First-principles data

Q: What does r2SCAN meta-GGA give for WCrIr6 (P-6m2)?
A: The electronic DOS at the Fermi energy is 0.61 per eV per atom.

Q: What does r2SCAN meta-GGA give for Sr2Pt7GaP3 (strontium platinum gallium phosphide) (#119)?
A: The electronic DOS at the Fermi energy is 0.34 per eV per atom.

Task: estimate the r2SCAN meta-GGA result for the Ti-Ag-Au compound TiAgAu (#129).
Answer: electronic DOS at the Fermi energy 0.45 per eV per atom

Task: estimate the r2SCAN meta-GGA result for Ni4PdCu7 (P-1).
Answer: electronic DOS at the Fermi energy 0.69 per eV per atom

Q: What does r2SCAN meta-GGA give for ordered SrZn2Ge1.5Si0.5 (#115)?
A: The electronic DOS at the Fermi energy is 0.20 per eV per atom.

Task: estimate the r2SCAN meta-GGA result for the V-Ni-Pd compound V2Ni8Pd (#2).
Answer: electronic DOS at the Fermi energy 0.84 per eV per atom

Q: What does r2SCAN meta-GGA give for Pd2RhSn (I-4m2)?
A: The electronic DOS at the Fermi energy is 0.39 per eV per atom.

Q: What does r2SCAN meta-GGA give for the Tb-Ru-Al compound Tb3Ru4Al12 (#194)?
A: The electronic DOS at the Fermi energy is 0.38 per eV per atom.

Q: What does r2SCAN meta-GGA give for Ta2Pt9Ag (P4/mmm)?
A: The electronic DOS at the Fermi energy is 0.41 per eV per atom.

Task: estimate the r2SCAN meta-GGA result for the Zr-Cu-Ga compound Zr2Cu3Ga4 (#64).
Answer: electronic DOS at the Fermi energy 0.32 per eV per atom

Task: estimate the r2SCAN meta-GGA result for the Y-Ru-Rh compound Y3Ru2Rh (#123).
Answer: electronic DOS at the Fermi energy 0.50 per eV per atom

Q: What does r2SCAN meta-GGA give for the Mg-Zn-Ga compound Mg2ZnGa3 (#69)?
A: The electronic DOS at the Fermi energy is 0.29 per eV per atom.